Computed values

Within MS2, CdCoOS in P4/nmm is found to have a density of electronic states g(E) within roughly 0.2 eV on either side of the Fermi level of 0.251 states/eV per atom, a degree of spin polarisation around E_F of 3.13 % and a largest local magnetic moment (spin contribution) of 2.252 μ_B.

Within DFT (PBEsol), YMn2Sn2 in I4/mmm (remark: not the ground state) is found to have a density of electronic states g(E) within roughly 0.2 eV on either side of the Fermi level of 0.674 states/eV per atom, a degree of spin polarisation around E_F of -23.36 % and a largest local magnetic moment (spin contribution) of 2.452 μ_B.

Sn5SiC4 in Cm (at 4 GPa) was studied in OFR2, where its density of electronic states g(E) within roughly 0.2 eV on either side of the Fermi level equals 0.327 states/eV per atom.

Sr2InBi5 in Cmmm (+6.75% shear deformation between [100] and [010]) was studied in r2SCAN meta-GGA (remark: doubtful), where its density of electronic states g(E) within roughly 0.2 eV on either side of the Fermi level equals 0.605 states/eV per atom and its energy relative to the unstrained structure equals 11.08 meV atom⁻¹.

Within vdW-DF3-opt2, TaSn2S4Se2 in C2/m is found to have a density of electronic states g(E) within roughly 0.2 eV on either side of the Fermi level of 0.272 states/eV per atom.

Mn3Al in P6_3/mmc (lattice fixed to that of Mn3Ga) was studied in DFT-LDA, where its density of electronic states g(E) within roughly 0.2 eV on either side of the Fermi level equals 1.478 states/eV per atom, its degree of spin polarisation around E_F equals 13.55 % and its largest local magnetic moment (spin contribution) equals 0.460 μ_B.

Within r²SCAN+rVV10, NiGeSe2 in P4/nmm is found to have a density of electronic states g(E) within roughly 0.2 eV on either side of the Fermi level of 0.319 states/eV per atom.

Zr3C4 in Immm (lattice fixed to that of Zr3B4) was studied in SOGGA11, where its density of electronic states g(E) within roughly 0.2 eV on either side of the Fermi level equals 0.327 states/eV per atom.

PbInN in P4/nmm was studied in r²SCAN+rVV10, where its density of electronic states g(E) within roughly 0.2 eV on either side of the Fermi level equals 0.309 states/eV per atom.

TaW8 in I4/mmm was studied in vdW-DF-C09, where its density of electronic states g(E) within roughly 0.2 eV on either side of the Fermi level equals 0.418 states/eV per atom.

Pd2Zn3 in P-3m1 (+2% (0001) biaxial strain) was studied in HSE06 hybrid DFT, where its density of electronic states g(E) within roughly 0.2 eV on either side of the Fermi level equals 0.266 states/eV per atom.

Within revTPSS, Fe3As in Pm-3m is found to have a density of electronic states g(E) within roughly 0.2 eV on either side of the Fermi level of 0.715 states/eV per atom, a mean carrier speed at the Fermi energy of 3.733 10⁵ m/s, a degree of spin polarisation around E_F of -24.22 % and a largest local magnetic moment (spin contribution) of 2.567 μ_B.

Ga2AlNAs2 in P-3m1 was studied in PBEsol+D3(BJ), where its density of electronic states g(E) within roughly 0.2 eV on either side of the Fermi level equals 0.329 states/eV per atom.

Within DFT (PBEsol), CuNiO2 in C2/c is found to have a density of electronic states g(E) within roughly 0.2 eV on either side of the Fermi level of 0.293 states/eV per atom, a degree of spin polarisation around E_F of 34.85 % and a largest local magnetic moment (spin contribution) of 0.689 μ_B.

Within DFT-LDA, Mg2Ni2Al in Immm is found to have a density of electronic states g(E) within roughly 0.2 eV on either side of the Fermi level of 0.437 states/eV per atom.

Within SCAN, BaPt3Ge in I4mm (lattice fixed to that of BaAu3Ge) is found to have a density of electronic states g(E) within roughly 0.2 eV on either side of the Fermi level of 0.627 states/eV per atom.

FeAlSi2 in Cmcm (+4.5% uniaxial strain along [001], other dimensions held) was studied in DFT-LDA, where its density of electronic states g(E) within roughly 0.2 eV on either side of the Fermi level equals 0.393 states/eV per atom.

La2PdCdSb2O2 in P-4m2 (lattice fixed to that of La2PdZnSb2O2) was studied in DFT (PBEsol), where its density of electronic states g(E) within roughly 0.2 eV on either side of the Fermi level equals 0.307 states/eV per atom.

Within LDA (VWN), anti-CdI2-type Ti2O in P-3m1 (+6.75% shear deformation between [0001] and [1-100]) is found to have a density of electronic states g(E) within roughly 0.2 eV on either side of the Fermi level of 0.397 states/eV per atom and a mean carrier speed at the Fermi energy of 3.556 10⁵ m/s.

TiRuNi3Al3 in Amm2 (uniaxial strain ∥ [100]: +1.6%) was studied in HSE06 hybrid DFT, where its density of electronic states g(E) within roughly 0.2 eV on either side of the Fermi level equals 0.347 states/eV per atom.

Within SCAN+rVV10, Ba2AlPbS6 in P4/mmm is found to have a density of electronic states g(E) within roughly 0.2 eV on either side of the Fermi level of 0.654 states/eV per atom.

Within MS1, Zr5Al2Ge3 in R-3m is found to have a density of electronic states g(E) within roughly 0.2 eV on either side of the Fermi level of 0.460 states/eV per atom.

Within DFT (PBEsol), MnFe in P-6m2 (P-6m2-type order, 56% pairs of dissimilar atoms) is found to have a density of electronic states g(E) within roughly 0.2 eV on either side of the Fermi level of 1.226 states/eV per atom.

PdNiSi in P4/nmm was studied in rMS-RPBEl, where its density of electronic states g(E) within roughly 0.2 eV on either side of the Fermi level equals 0.136 states/eV per atom.

Within DFT (PBEsol), MgHg2Te3 in P-3m1 (on the lattice of CdHg2Te3) is found to have a density of electronic states g(E) within roughly 0.2 eV on either side of the Fermi level of 0.521 states/eV per atom.

Hf2InP in P6_3/mmc (+1.5% (0001) biaxial strain) was studied in r2SCAN meta-GGA, where its density of electronic states g(E) within roughly 0.2 eV on either side of the Fermi level equals 0.296 states/eV per atom and its avg. in-plane stress (+ = tension) equals 2.421 GPa.

Ta4Nb3W in P4/mmm (uniaxial strain ∥ [100]: +1.6%) was studied in HSE06 hybrid DFT, where its density of electronic states g(E) within roughly 0.2 eV on either side of the Fermi level equals 1.002 states/eV per atom.

LaZnSn2 in P21/m (on the lattice of LaZnGe2) was studied in SOGGA, where its density of electronic states g(E) within roughly 0.2 eV on either side of the Fermi level equals 0.406 states/eV per atom.

ZrScC4 in P6/mmm (lattice fixed to that of ZrScB4) was studied in DFT (PBEsol), where its density of electronic states g(E) within roughly 0.2 eV on either side of the Fermi level equals 0.370 states/eV per atom.

Within DFT (PBEsol), NiAu in Pm-3m is found to have a density of electronic states g(E) within roughly 0.2 eV on either side of the Fermi level of 1.289 states/eV per atom and a mean carrier speed at the Fermi energy of 2.458 10⁵ m/s.

C15 ZrZn2 was studied in DFT (PBEsol), where its density of electronic states g(E) within roughly 0.2 eV on either side of the Fermi level equals 1.240 states/eV per atom.

Within AM05, Ba2Au4InSi3 in P-4m2 is found to have a density of electronic states g(E) within roughly 0.2 eV on either side of the Fermi level of 0.447 states/eV per atom.